Relaxed structures from a DFT study of the aqueous cleavage of the Si-O bond of Si(OSi(OH)3)F2-OSi(OH)3 (a cluster model of SiO2) by HF2⁻; 3 further explicit waters

They can include metastable forms and fragments. Learned potentials proposed many of the starting structures.

The reactants' complex (4 F, 13 H, 11 O and 3 Si atoms, charge -1, singlet), relaxed in B3LYP-D4 in a continuum of water:
31
pbc="F F F"
O 2.075 0.561 -0.1
Si 1.873 -0.856 -0.885
O 2.342 -0.662 -2.426
O 2.719 -2.087 -0.252
O 0.275 -1.25 -0.815
Si -1.272 -1.248 -1.164
F -1.847 -2.725 -0.988
F -1.506 -0.909 -2.707
O -2.139 -0.234 -0.288
Si -2.31 0.592 1.128
O -3.79 1.272 1.166
O -1.205 1.784 1.174
O -2.153 -0.412 2.389
F 1.395 -3.162 1.792
F 0.145 -1.556 2.871
O 1.223 0.855 2.373
O 0.221 2.384 -1.022
O 0.705 1.195 -3.541
H 1.809 0.636 0.869
H 1.822 0.017 -2.935
H 2.306 -2.548 0.518
H -4.576 0.707 1.22
H -0.757 2.074 0.333
H -1.296 -0.888 2.553
H 0.805 -2.425 2.286
H 0.914 -0.041 2.645
H 0.396 1.317 2.124
H 1.004 1.877 -0.698
H 0.497 3.314 -1.036
H -0.087 0.72 -3.837
H 0.413 1.698 -2.748

The products' complex (4 F, 13 H, 11 O and 3 Si atoms, charge -1, singlet), relaxed in B3LYP-D4 in a continuum of water:
31
pbc="F F F"
O -3.215 1.963 -0.027
Si -1.92 1.012 0.288
O -1.872 -0.225 -0.79
O -2.072 0.462 1.807
O -0.559 1.885 0.093
Si 0.094 3.225 -0.594
F -1.429 3.954 -0.835
F 0.537 4.495 0.326
O 1.994 -0.069 -0.343
Si 1.563 -0.944 -1.666
O 2.806 -1.105 -2.719
O 1.249 -2.466 -1.186
O 0.32 -0.222 -2.444
F 1.671 2.584 -0.401
F 0.358 3.298 -2.202
O 1.959 -0.956 2.24
O -1.145 -2.652 0.088
O -0.603 -1.672 2.533
H -2.98 2.847 -0.363
H -1.73 -1.155 -0.467
H 2.007 -0.658 1.299
H 3.259 -0.307 -3.028
H 0.393 -2.628 -0.716
H -0.522 -0.135 -1.936
H -1.711 -3.437 0.039
H 1.876 0.908 -0.354
H 0.369 -1.447 2.495
H -0.996 -2.464 1.05
H -0.761 -2.086 3.394
H 2.587 -1.692 2.304
H -1.53 -0.312 2.115

An intermediate (4 F, 13 H, 11 O and 3 Si atoms, charge -1, singlet), relaxed in B3LYP-D4 in a continuum of water:
31
pbc="F F F"
O 0.68 -2.698 -1.946
Si 0.083 -2.123 -0.53
O 1.455 -1.584 0.202
O -0.57 -3.402 0.28
O -1.011 -0.962 -0.782
Si -1.956 -0.029 0.392
F -1.418 -1.079 1.657
F -2.832 0.868 1.582
O -0.515 1.034 0.701
Si 0.26 1.32 2.09
O 1.276 0.051 2.376
O -0.817 1.547 3.304
O 1.257 2.619 1.989
F -3.318 -1.014 0.15
F -2.463 1.034 -0.817
O 2.862 0.388 -1.078
O 0.713 1.746 -1.418
O -0.601 0.328 -3.114
H 0.061 -3.081 -2.584
H 1.379 -1.076 1.045
H -1.143 -3.132 1.016
H 2.05 0.169 2.946
H -1.729 1.333 3.018
H 0.859 3.502 1.978
H 0.189 1.49 -0.561
H 1.613 1.255 -1.338
H 2.454 -0.413 -0.665
H -0.911 -0.214 -2.341
H 0.213 1.288 -2.185
H 3.273 0.077 -1.9
H -1.394 0.761 -3.465

An intermediate (4 F, 13 H, 11 O and 3 Si atoms, charge -1, singlet), relaxed in B3LYP-D4 in a continuum of water:
31
pbc="F F F"
O -0.069 -4.104 -0.597
Si 0.053 -2.469 -0.681
O 0.073 -2.033 -2.268
O 1.534 -2.141 -0.029
O -1.113 -1.717 0.117
Si -1.98 -0.228 0.115
F -1.897 -0.152 1.804
F -2.738 1.315 0.117
O -0.294 0.755 0.158
Si 0.738 0.978 1.459
O 0.98 -0.48 2.185
O 0.173 2.083 2.486
O 2.171 1.463 0.875
F -3.473 -0.98 0.091
F -1.865 -0.102 -1.577
O 2.945 -0.095 -1.228
O 0.788 1.371 -2.079
O -2.167 3.192 1.946
H -0.836 -4.522 -1.017
H -0.488 -1.258 -2.45
H 1.501 -1.714 0.854
H 0.188 -0.897 2.563
H -0.697 2.543 2.303
H 2.59 0.934 0.151
H 0.071 1.025 -0.766
H 1.619 0.846 -2.007
H 2.585 -0.959 -0.92
H 0.303 0.991 -2.828
H -2.46 2.565 1.246
H 3.852 -0.259 -1.527
H -2.085 4.05 1.502

An intermediate (4 F, 13 H, 11 O and 3 Si atoms, charge -1, singlet), relaxed in B3LYP-D4 in a continuum of water:
31
pbc="F F F"
O 0.413 -2.762 0.824
Si 1.554 -2.087 -0.107
O 2.727 -1.333 0.777
O 2.301 -3.288 -0.937
O 1.029 -0.898 -1.073
Si -0.098 -0.545 -2.234
F -0.892 -2.035 -2.017
F 0.113 -0.942 -3.811
O -1.438 0.324 -1.807
Si -2.356 0.833 -0.583
O -2.917 -0.346 0.386
O -1.49 1.878 0.36
O -3.637 1.567 -1.291
F -1.242 -1.324 2.147
F 0.761 0.919 -2.59
O -0.381 0.902 2.55
O 0.941 2.602 -0.529
O 1.977 1.205 1.644
H -0.232 -2.194 1.337
H 3.16 -1.832 1.485
H 1.752 -3.947 -1.387
H -2.307 -0.764 1.053
H -0.655 2.269 -0.015
H -4.338 1.916 -0.721
H 0.984 2.073 -1.359
H -0.882 1.375 1.818
H -0.699 -0.101 2.446
H 1.18 3.51 -0.771
H 1.746 1.718 0.835
H 0.61 0.971 2.246
H 2.316 0.339 1.324

An intermediate (4 F, 13 H, 11 O and 3 Si atoms, charge -1, singlet), relaxed in B3LYP-D4 in a continuum of water:
31
pbc="F F F"
O -4.266 0.108 0.08
Si -2.743 0.69 -0.017
O -2.033 0.075 1.335
O -2.772 2.318 -0.036
O -1.955 0.163 -1.335
Si -0.609 -0.636 -1.851
F -0.507 -1.103 -3.411
F -1.301 -2.174 -1.5
O 0.607 -0.944 -0.769
Si 1.586 -0.219 0.287
O 2.363 -1.307 1.209
O 0.596 0.769 1.165
O 2.811 0.627 -0.396
F 0.146 0.85 -2.319
F 0.613 -3.104 2.189
O -0.526 3.25 -1.211
O 5.496 0.456 0.427
O -1.508 -2.644 1.177
H -4.912 0.368 -0.592
H -1.09 0.346 1.451
H -1.975 2.752 -0.446
H 1.805 -2.002 1.627
H 0.98 1.331 1.856
H 2.605 1.321 -1.04
H -1.406 -2.641 0.198
H 0.146 3.46 -0.544
H -0.312 -2.903 1.746
H 5.577 -0.421 0.83
H 4.561 0.504 0.136
H -0.212 2.421 -1.632
H -1.766 -1.714 1.385

An intermediate (4 F, 13 H, 11 O and 3 Si atoms, charge -1, singlet), relaxed in B3LYP-D4 in a continuum of water:
31
pbc="F F F"
O -0.199 -1.347 2.373
Si -0.377 0.191 1.867
O -1.792 0.386 1.066
O -0.35 1.186 3.153
O 0.867 0.618 0.905
Si 1.736 1.039 -0.388
F 2.882 0.024 -0.913
F 2.855 1.924 0.503
O 0.554 0.109 -1.526
Si -0.879 0.627 -2.25
O -1.793 -0.682 -2.489
O -1.541 1.753 -1.281
O -0.577 1.256 -3.718
F 1.391 2.343 -1.291
F -2.755 -1.532 -0.292
O 0.898 -2.361 -1.476
O 1.925 2.666 3.105
O -0.859 -3.093 0.405
H -0.396 -2.072 1.726
H -2.225 -0.401 0.603
H 0.446 1.778 3.212
H -2.224 -1.075 -1.665
H -1.725 1.45 -0.358
H 0.056 1.985 -3.801
H 0.713 -0.942 -1.515
H 0.289 -2.725 -0.775
H -1.684 -2.603 0.111
H 1.796 3.627 3.115
H 2.287 2.47 2.218
H 1.798 -2.584 -1.189
H -1.117 -4.014 0.565
